According to HSE06, diffusion of the O self-interstitial along the Σ13 (510)[001] symmetric tilt grain boundary in rock-salt MgO (q = 0) (remark: the same calculation in r2SCAN missed its lab check) has a migration energy along [1-50] of 3.10 eV.

At the r²SCAN level, diffusion of the pair of substitutional Cl and a vacancy on Si sites along the Σ5 (310)[001] symmetric tilt grain boundary in fluorite NiSi2 (remark: not checked against measurements; a lower path may exist) shows a migration energy along [001] of 1.74 eV, a migration energy along [1-30] of 2.32 eV, a migration barrier along the easiest direction, referenced to bulk of -0.05 eV and a migration barrier in the easiest direction minus the bulk's, plus the segregation energy of -0.83 eV.

According to r²SCAN, Co migration by the vacancy mechanism in Al (Fm-3m) (on Al's site, paired with a vacancy of Al) (remark: not checked against measurements) has a barrier to long-range 3D migration of 1.32 eV, a highest saddle-point energy for solute jumps, relative to the most stable solute–vacancy pair of 1.32 eV and a binding energy of the solute–vacancy pair (positive values mean binding) of -0.02 eV.

According to RPBE on r²SCAN geometries, vacancy-mediated Sb diffusion in Hf1 N1 (Fm-3m) (substitutional on the N site, paired with V_N) (remark: not checked against measurements; activation energies built on it missed their lab check) has a barrier to long-range 3D migration of 2.93 eV and a highest saddle-point energy for solute jumps, relative to the most stable solute–vacancy pair of 2.93 eV.

According to PBEsol, V_Zn-mediated In_Zn diffusion in zinc-blende ZnS (F-43m) (path: the lowest for long-range travel, charge -1) (remark: not checked against measurements) has a diffusion energy barrier of 1.39 eV.

According to optB86b-vdW on r²SCAN geometries, vacancy-mediated Bi diffusion in Al1 Ir1 (Pm-3m) (substitutional on the Ir site, paired with V_Ir) (remark: not checked against measurements; an upper bound; activation energies built on it missed their lab check) has a barrier to long-range 3D migration of 3.72 eV and a highest saddle-point energy for solute jumps, relative to the most stable solute–vacancy pair of 1.40 eV.

At the r²SCAN level, Pd_i migration in Si2 Ti1 (Cmcm) (setting with a shortest and b longest) (remark: not checked against measurements) shows a barrier to migration parallel to the (010) plane of 2.54 eV, an upper bound on the migration barrier for three-dimensional diffusion of 3.52 eV and a transition-state solution energy of Pd, highest saddle, vs. elemental bulk Pd of 4.12 eV.

According to PBEsol on r²SCAN geometries, Pd migration by the interstitial mechanism in MoN (Pnma) (axes b < c < a) (remark: not checked against measurements; the perfect host can distort, which makes this less sure) has a migration energy along [010] of 2.44 eV, a barrier to long-range 3D migration of 2.80 eV, a transition-state solution energy of Pd, highest saddle, vs. elemental bulk Pd of 10.10 eV, a true interstitial energy above the ground-state configuration on a host lattice site of 1.06 eV and a migration barrier for purely interstitial diffusion, without occupying a host lattice site of 2.11 eV.

According to PBEsol, V_Pt-mediated Sn_Pt diffusion in Pt (Fm-3m) (path: the lowest for long-range travel) has a diffusion energy barrier of 1.45 eV.

According to PBEsol on r²SCAN geometries, Re migration by the vacancy mechanism in TiSi (Pnma) (on Ti's site, paired with a vacancy of Ti, axes b < c < a) (remark: not checked against measurements; activation energies built on it missed their lab check) has a migration energy along [010] of 3.61 eV, an upper bound on the migration barrier for three-dimensional diffusion of 3.76 eV and a highest saddle-point energy for solute jumps, relative to the most stable solute–vacancy pair of 3.61 eV.

At the optB86b-vdW on r²SCAN geometries level, Y migration by the vacancy mechanism in IrO2 (P42/mnm) (on Ir's site, paired with a vacancy of Ir) (remark: not checked against measurements; a structure wasn't relaxed in its final electronic state; activation energies built on it missed their lab check) shows a migration energy along [001] of 4.50 eV, an upper bound on the migration barrier for three-dimensional diffusion of 4.69 eV and a highest saddle-point energy for solute jumps, relative to the most stable solute–vacancy pair of 2.83 eV.

At the r²SCAN level, vacancy-mediated Sn diffusion in Si2 Ta1 (P6222) (substitutional on the Si site, paired with V_Si) (remark: not checked against measurements; activation energies built on it missed their lab check) shows a migration energy along [1-10] of 1.06 eV, an upper bound on the migration barrier for three-dimensional diffusion of 1.14 eV and a highest saddle-point energy for solute jumps, relative to the most stable solute–vacancy pair of 0.75 eV.

According to HSE06, Mn_i migration in 3C-SiC (F-43m) (path: the lowest for long-range travel, charge +1) (remark: a change of spin could lower the barrier; not checked against measurements) has a diffusion energy barrier of 2.26 eV, a volume of migration, defined as +∂Em/∂p of 7.9 Å3, a strain derivative of the migration barrier for biaxial strain in the (001) plane (tensile positive), minimum over orientations of -164 meV/%, a rate of change of the diffusion barrier with equibiaxial tensile strain in the (001) plane, highest value over orientations of -132 meV/%, a minimum strain derivative of the migration barrier over orientations, uniaxial stress along [110] (tensile strain positive) of -205 meV/% and a (∂Em/∂ε)_max over orientations, uniaxial stress along [110], tension positive of 31 meV/%.

According to r²SCAN, Re_i migration in Al1 N1 Ti2 (P63/mmc) (remark: not checked against measurements) has a barrier to migration parallel to the (001) plane of 0.65 eV and a transition-state solution energy of Re, highest saddle, vs. elemental bulk Re of 3.31 eV.

At the optB86b-vdW on r²SCAN geometries level, K migration by the vacancy mechanism in Au (Fm-3m) (on Au's site, paired with a vacancy of Au) (remark: not checked against measurements) shows a barrier to long-range 3D migration of 0.49 eV, a highest saddle-point energy for solute jumps, relative to the most stable solute–vacancy pair of 0.49 eV and a binding energy of the solute–vacancy pair (positive values mean binding) of 0.34 eV.

At the PBEsol on r²SCAN geometries level, vacancy-mediated Os diffusion in Ru1 Ti1 (Pm-3m) (substitutional on the Ru site, paired with V_Ru) (remark: not checked against measurements; activation energies built on it missed their lab check) shows a barrier to long-range 3D migration of 5.05 eV and a highest saddle-point energy for solute jumps, relative to the most stable solute–vacancy pair of 5.05 eV.